Computed values

formula & space group & system & theory & remark & result \\
\hline
diffusion of the interstitial N along the coincidence interface of tetragonal MoSi2(110) with two sheets of graphene & - & supercell with 4:13 surface unit cells, rotation angle 13.9°, in-plane strains in graphene of 2.1% and 1.8% & rev-vdW-DF2 & the same calculation in r2SCAN missed its lab check; an idealized interface & migration barrier (along [-111]) 1.28 eV; migration barrier (in the plane, perpendicular to [-111]) 1.28 eV; migration barrier in the easiest direction minus the bulk's 0.25 eV; migration barrier in the easiest direction minus the bulk's, plus the segregation energy -3.57 eV \\
diffusion of the interstitial N along the coincidence interface of C54 TiSi2(001) with N-terminated wurtzite AlN(000-1) & - & matched at 4:9 surface cells, rotated by 0.1°, AlN strained by 2.5% and 1.9%, with a the shortest axis and c the longest & RPBE & the same calculation in r2SCAN missed its lab check; an idealized interface & migration barrier (along [110]) 1.53 eV; migration barrier (in the plane, perpendicular to [110]) 1.53 eV; migration barrier in the easiest direction minus the bulk's 0.71 eV; migration barrier in the easiest direction minus the bulk's, plus the segregation energy -1.28 eV \\
TaN & P$\bar{6}$m2 & interstitial Sn diffusion & RPBE on r²SCAN geometries & not checked against measurements; a lower path may be missing & migration barrier (within the (001) plane) 3.98 eV; upper bound on the migration barrier (in all three dimensions) 4.82 eV; solution energy at the highest saddle (against bulk Sn) 18.13 eV; migration barrier as a true interstitial, never resting on a host atom's site 2.59 eV \\
diffusion of the interstitial F along the Σ11 (113)[1-10] symmetric tilt grain boundary in fluorite NiSi2 & - & - & DFT (r2SCAN) & not checked against measurements; some host atoms leave their sites in the lowest form & migration barrier (along [1-10]) 1.81 eV; migration barrier (along [33-2]) 2.27 eV; migration barrier in the easiest direction minus the bulk's 0.83 eV; migration barrier in the easiest direction minus the bulk's, plus the segregation energy -1.66 eV \\